First-principles data

gas-phase dissociation Zr(OMe)2⁻ → Zr(OMe)⁻ + OCH3; ωB97M-V//ωB97X-D3(BJ) (remark: not checked against measurements); energy of dissociation at 0 K: 5.15 eV
Al2O3 (R-3c), corundum-type structure, in tension along [2-1-10], other stresses relaxed; DFT (r2SCAN); Al-O bond length (most elongated bond of this type) under a tensile strain of 12.5%: 2.064 Å
chlorine substituted for silicon at the (114)[1-10] symmetrical tilt grain boundary in C11b-structured WSi2, one solute atom per 0.82 nm²; DFT (r2SCAN) (remark: not checked against measurements); free-surface minus interface segregation energy per solute atom (Rice-Wang, negative = embrittling), with the solute at its as-cleaved surface site: -3.04 eV; W_sep(segregated) − W_sep(clean), as-cleaved solute position: -0.60 J m-2; E_seg^FS (substitutional in bulk WSi2 → as-cleaved surface site, negative = bound): -5.14 eV
Al2O3/Ge(001), O atom (bonded to 3 Al at 1.76 to 1.89 Å; 4.9 Å into the amorphous Al2O3 from the interface) in a stack; hybrid DFT (HSE06) (remark: one small model of the interface); ground-state O partial charge from intrinsic atomic orbitals: -0.90 e
SiO2(101) surface (α-cristobalite) bearing 4.9 OH/nm² as single silanols, reaction O-MoCl4* + HCOOH → O-MoCl3(O2CH)* + HCl (co-reactant's ligand exchange; following O-H* + MoCl5 → O-MoCl4* + HCl; the grafted Mo is bonded to one O of the surface), 1.63 nm² cell; transition-state theory on r2SCAN+rVV10 (remark: this method missed its lab check on barriers; a lower path may exist); log10 of the surface reaction rate constant in s⁻¹, starting from the adsorbed state, at 300 °C: 6.5; log10 of the surface reaction rate constant in s⁻¹, starting from the adsorbed state, at 400 °C: 7.6
Ta at the Σ11 (113)[1-10] symmetric tilt grain boundary in fcc Cu, 1.18 solute atoms per nm²; DFT-PBEsol (remark: the same calculation in r2SCAN missed its lab check); lowest segregation energy E_seg,min with respect to the most stable solute site in bulk Cu (negative if bound): -0.30 eV
gaseous AlMe3(OMe2), name: (dimethyl ether)trimethylaluminium; r2SCAN-D4//ωB97X-D3(BJ) (remark: not checked against measurements); vertical IP: 8.45 eV; IP_ad: 7.61 eV; adiabatic electron affinity (anion is a weakly bound complex of fragments): 0.83 eV; vertical photodetachment energy of the anion (loosely associated fragments): 3.48 eV
4H-SiC, carbon interstitial, net spin 0 μB at charge +2 and 1 μB at charge +1; HSE06 + one-dimensional multiphonon theory (remark: such values missed their lab check badly, and real capture can be far faster); direct multiphonon hole capture cross-section at 300 K, charge state +1: 6.5e-19 cm²; direct multiphonon hole capture cross-section at 150 K, charge state +1: 9.3e-20 cm²; direct multiphonon hole capture cross-section at 450 K, charge state +1: 1.8e-18 cm²; C_p (300 K, direct multiphonon capture, defect charge q = +1 before capture): 5.9e-12 cm³/s; thermal activation energy of σ_p near 300 K, hole capture by the defect in charge state +1: 0.07 eV
gaseous TaBr, name: tantalum monobromide; ωB97M-V//ωB97X-D3(BJ) (remark: not checked against measurements; a ground state's spin is unsure; not a one-electron transition, so may not be a spectrum's first strong band); vertical first electron affinity: 1.12 eV
pair of neutral Ni and Hg atoms in vacuum, lowest electronic state found, relative to the separate atoms; scalar-relativistic PBE0 (remark: not checked against measurements); potential energy of interaction with the atoms 2.4 Å apart: -0.339 eV
Al_Mo in free-standing monolayer 2H-MoSe2; r2SCAN+rVV10 + SOC (remark: such values missed their lab check); transition level ε(-1/-2) measured from the VBM: 1.63 eV; transition level ε(-1/-2) measured down from the CBM: -0.17 eV; Fermi-level position of the -1/-2 charge-state transition, with the vacuum level as zero: -3.85 eV
amorphous InGaZnO4 with a low mass density of 5.53 g cm⁻³, Zn atom (neighbours O at 1.87, 2.02, 2.08 and 2.20 Å; H at 1.69 Å; nearest metal In at 2.90 Å; 1.69 Å from the defect) at interstitial H (charge 0; as H on metal; nearest metals Zn at 1.7 Å, In at 2.4 Å, Zn at 2.7 Å, Zn at 3.0 Å and Zn at 3.8 Å); LAK on r2SCAN geometries (remark: a learned potential made the glass; the structure isn't a minimum in HSE06; the isotropic part lacks core polarization; this form is never the stable one in HSE06); Fermi contact term a_iso for ⁶⁷Zn: -65.7 MHz; principal ⁶⁷Zn hyperfine coupling constant of smallest magnitude: -40.3 MHz; intermediate-magnitude principal value of the ⁶⁷Zn hyperfine tensor: -68.5 MHz; zinc-67 principal hyperfine parameter A of largest magnitude: -88.4 MHz
gaseous Ge(OH)(Me-amd), name: (N,N'-dimethylacetamidinato)(hydroxo)germanium; ωB97M-V without VV10//ωB97X-D3(BJ) (remark: not checked against measurements); rotationally averaged electronic polarisability in the static limit: 15.5 Å3
a shorted capacitor of wurtzite ZnO (0001) between Au(111) electrodes, 8 cation planes thick, fcc Au strained to fit the film, abrupt single-domain model; r2SCAN+rVV10 (remark: not checked against measurements; an electrode reconstructed); out-of-plane strain ε_33 at the film's midplane (reference: bulk at the same in-plane lattice): -0.4 %
monoclinic HfO2 (P21/c), fluorine–vacancy defect pair (F(O)–V(O)), charge 0, spin 1/2, on the O site with 4 Hf at a mean 2.20 Å and the O site with 3 Hf at a mean 2.08 Å, about C1 symmetry; hybrid DFT (HSE06); N↑ − N↓ summed over all F atoms: 0.05 electrons; N↑ − N↓ summed over all Hf atoms: 0.70 electrons; N↑ − N↓ summed over all O atoms: 0.25 electrons
a-Si3N4 with an areal density of 4.3 per nm² for NH2 and 4.3 per nm² for NH, reaction Co(CO)3(NO) → Co(CO)2(NO)* + CO, 1.16 nm² cell; r2SCAN+rVV10 (remark: one patch of a glass that a learned potential made; the slab has a lower form); d_TS(Co–N) of the bond formed in the reaction: 2.23 Å; d_TS(Co–C) of the bond cleaved in the reaction: 2.47 Å; lower bound on ν_imag of the transition state: 164 cm^-1; zero-point energy correction to the transition-state energy relative to the separated reactants: -0.02 eV
the aqueous cleavage of the B-O bond of [B(OH)2(OOH)-OH]⁻ by H2O2 (keeping its O-O bond), 3 further explicit waters, etchant at 1 mol/L, dissociative path; ωB97M-V/C-PCM//B3LYP-D4 (remark: this method missed its lab check); largest free energy barrier at 25 °C measured from the reactants or any preceding minimum: 54.9 kJ/mol; log10 of the reaction rate per bond in 1/s from the Eyring equation at 25 °C with 1 M etchant: 3.2
the reaction CHCHCHCHCH* + O* → CHCHCCHCH* + OH* on Ni(111); harmonic transition-state theory on optB88-vdW//rev-vdW-DF2 (remark: the same calculation in rev-vdW-DF2 missed its lab check on barriers); log₁₀(k_1/s⁻¹), forward step, per site with θ = 1 for each adsorbed reactant, T = 200 °C: 1.8; log₁₀(k_1/s⁻¹), forward step, per site with θ = 1 for each adsorbed reactant, T = 300 °C: 3.8; log₁₀(k_1/s⁻¹), forward step, per site with θ = 1 for each adsorbed reactant, T = 400 °C: 5.2; log10(k_rev/s⁻¹) at 300 °C, per site at unit coverages: 3.3
gas-phase reaction SiEt(NMe2)3 → Si(NMe2)3 + Et; PBE0-D3(BJ); R(Si-C_LG) in the reactant, LG = leaving group: 1.876 Å; total Wiberg-Mayer bond index to the leaving ligand: 0.82; inverse compliance constant of the breaking bond: 277 N/m; Σq_Bader over the atoms of the leaving ligand, reactant state: -0.71 e; bond snapping energy (electronic, unrelaxed fragments): 411 kJ/mol
unsupported orthorhombic GeO2(001) film (α-PbO2 type, Pbcn, 6 cation layers), indexed on a 4.3 × 5.3 × 4.8 Å cell, bare; r2SCAN on r2SCAN+rVV10 geometries (remark: not checked against measurements); surface energy γ (mean of both faces): 1.57 J m-2; energy relative to bulk rutile (P42/mnm): 483.3 meV per cation; energy of the bulk counterpart above bulk rutile (P42/mnm): 108.8 meV per cation; magnitude of the vacuum-level step across the film: 0.00 eV
clean Ru(0001), HfCl4 adsorbed on a full inhibitor layer of 3-hexyne (bound by hexyne → C6H9* + ½ H2; 3.2 per nm²), less one molecule per cell,, 1.57 nm² cell; r2SCAN+rVV10 (remark: it binds more strongly between the inhibitors); d_min(Hf_molecule–H_inhibitor): 3.23 Å; height of the precursor Hf atom above the topmost heavy atom of the undisturbed layer: 2.5 Å; net Bader charge of the adsorbed molecule: 0.00 e
the gas-phase dissociative electron attachment e⁻ + Si(NH2)(NMe2)3 → Si(NH2)(NMe2)2⁻ + NMe2; ωB97M-V//ωB97X-D3(BJ) (remark: not checked against measurements); reaction threshold energy from thermochemistry at 0 K: 3.25 eV
the aqueous oxidation of the Si-Si bond of Si(OH)-Si under the dimer of a nine-atom cage cut from Si(100) and capped with H (a cluster model of silicon) by HO2⁻, 3 further explicit waters, etchant at 1 mol/L, multistep oxidation; r2SCAN-D4/SMD//B3LYP-D4 (remark: this method missed its lab check); largest free energy barrier at 25 °C measured from the reactants or any preceding minimum: 34.3 kJ/mol; log10 of the reaction rate per bond in 1/s from the Eyring equation at 25 °C with 1 M etchant: 6.8
gas-phase dissociation AlH2(iBu) → AlH(iBu) + H; B2GP-PLYP-D3(BJ)//ωB97X-D3(BJ) (remark: not checked against measurements); BDE at 0 K: 3.50 eV